| crystal | space group | functional | direction-averaged hole mass m_h (harmonic mean) [mₑ] |
|---|---|---|---|
| Ba-Cu-Au-Bi compound Ba₄CuAuBi₂ | P4/mmm | rSCAN | 0.155 |